Simulation summary

Ga2SbP (space group I-42d), interstitial H; the study of a defect (r²SCAN+rVV10, against HSE06's band edges); mid-gap defect formation energy in the most favourable chemical-potential limit 1.93 eV
Ge3I4Br2 (space group C2/m), Te on I's site; the study of a defect (r²SCAN+rVV10, against HSE06's band edges, with one trapped carrier's self-interaction removed); mid-gap defect formation energy in the most favourable chemical-potential limit -0.14 eV
KMgP (space group P4/nmm, No. 129), Li on the Mg site; the study of a defect (r²SCAN, against HSE06's band edges, with one trapped carrier's self-interaction removed); mid-gap defect formation energy in the most favourable chemical-potential limit -0.01 eV
RhSnCl5 (space group P2_12_12_1, No. 19), In on the Sn site; the study of a defect (r²SCAN+rVV10, against HSE06's band edges); mid-gap defect formation energy in the most favourable chemical-potential limit 1.53 eV
GaBAs2 (space group Pna21), interstitial H; the study of a defect (r²SCAN, against HSE06's band edges); mid-gap defect formation energy in the most favourable chemical-potential limit 1.77 eV
HgZnSi2As4 (space group I-4), interstitial H; the study of a defect (r²SCAN, against HSE06's band edges); mid-gap defect formation energy in the most favourable chemical-potential limit 1.63 eV
Al4Sb2Te2Se (space group Cmc2_1, No. 36), Mg on the Al site; the study of a defect (r²SCAN+rVV10, against HSE06's band edges); mid-gap defect formation energy in the most favourable chemical-potential limit 0.73 eV
ordered CuSiAsSe0.25S0.75 (space group Pm, No. 6), interstitial H; the study of a defect (r²SCAN, against HSE06's band edges); mid-gap defect formation energy in the most favourable chemical-potential limit 1.56 eV